According to transition-state theory on optB88-vdW//r2SCAN+rVV10, the reaction Hf(NMe2)4 → Hf(NMe2)3* + NMe2* (Hf(NMe2)4 = tetrakis(dimethylamido)hafnium) at a full inhibitor layer of butanethiol (bound by BuSH → C4H9S* + ½ H2; 5.9 per nm²) on clean molybdenum (110) surface (lateral cell area 1.54 nm², under 10 Pa of gas) (remark: not checked against measurements; a surface atom is drawn up, over an unknown barrier; from a constrained structure, not a true saddle; the final products' energy is unknown; with estimated vibrations) has a log10(net TOF / s⁻¹) at 150 °C, without competing reactions of -83.5, a log10(net TOF / s⁻¹) at 250 °C, without competing reactions of -68.7 and a log10(net TOF / s⁻¹) at 350 °C, without competing reactions of -58.7.
At the r²SCAN level, an interstitial Zn in organosilicate glass (SiCOH), CH3/Si = 1/3 (in charge state 0, mean value across supercells) (remark: not checked against measurements; the glass is a bond-switching model) shows a ΔE‡ for 10 Å migration from the lowest-energy site of 0.61 eV.
According to HSE, interstitial P in zinc-blende GaP (F-43m) (charge 0, spin 1/2, about Cs symmetry, nucleus: P with 4 Ga at 2.36 to 2.39 Å, 3.12 Å from the atom with the most spin, mean of 2 alike) (remark: the isotropic part lacks core polarization) has a ³¹P principal hyperfine coupling constant (smallest in magnitude) of 103 MHz, a ³¹P A-tensor principal component of second-largest magnitude of 104 MHz and a ³¹P HFC A$_{zz}$ (principal value of largest magnitude) of 124 MHz.
At the LDA level, monoclinic (P21/c) HfO2 with Y on 12.5% of the cation sites and compensating vacancies on 3.12% of the O sites (clamped to the polar phase's (001) plane at 0% biaxial strain, in its own lowest orientation, one quasi-random Hf28Y4O62 cell) (remark: not checked against measurements) shows an average low-frequency dielectric constant at constant strain of 17.0, a static relative permittivity perpendicular to the film plane, strain held fixed, long axis along the normal and twofold axis lying in the plane of 14.9, a ⟨ε$_∞$⟩ of 4.86, a lowest principal static κ at fixed strain of 14.7, an intermediate principal static κ at fixed strain of 17.8 and a highest principal static k value at fixed strain of 18.6.
According to harmonic transition-state theory on rev-vdW-DF2, the reaction Al(N(CH3)2)(acac)* → Al(acac)* + N(CH3)2* on Al-terminated θ-CuAl2(001) (acac: acetylacetonate) (remark: this method missed its lab check on barriers) has a log10(k$_f$/s⁻¹) at 200 °C of 1.9, a log10(k$_f$/s⁻¹) at 300 °C of 3.9 and a log10(k$_f$/s⁻¹) at 400 °C of 5.3.
At the PBEsol (partly with r2SCAN force constants) + T-matrix and Boltzmann transport level, a Rh-on-Al substitution in alpha-alumina (R$\bar{3}$c) (uncharged defects, concentration 1×10^20 cm^-3) (remark: the same calculation in r2SCAN missed its lab check) shows a ⟨τ$_{ph}$-def⁻¹⟩ at 2 THz of 0.95 ns⁻¹, a ⟨τ$_{ph}$-def⁻¹⟩ at 3 THz of 5.8 ns⁻¹, a ⟨τ$_{ph}$-def⁻¹⟩ at 4 THz of 24 ns⁻¹, a ⟨τ$_{ph}$-def⁻¹⟩ at 6 THz of 140 ns⁻¹, a ⟨τ$_{ph}$-def⁻¹⟩ at 8 THz of 97 ns⁻¹ and a ⟨τ$_{ph}$-def⁻¹⟩ at 12 THz of 89 ns⁻¹.
At the LAK on r2SCAN geometries level, a Zn atom (bonded to 4 O; 3.29 Å from the defect) at an O vacancy (charge 0; the missing O was bonded to 1 In and 2 Ga; nearest metals Ga at 1.5 Å, In at 1.7 Å, Ga at 2.9 Å, In at 3.0 Å and Zn at 3.2 Å) in a-In–Ga–Zn–O with cation ratio In:Ga:Zn = 4:2:3 (remark: such values missed their lab check; a learned potential made the glass) shows a ⁶⁷Zn quadrupole coupling constant (C_Q) of -29.2 MHz.
At the optB88-vdW//rev-vdW-DF2 level, the step in which adsorbed CH$_2$CO and adsorbed O react to give adsorbed CHCO and adsorbed OH on Ru(10$\bar{1}$5) (remark: not checked against measurements) shows an energy change of the surface reaction, each species adsorbed on its own of 0.09 eV.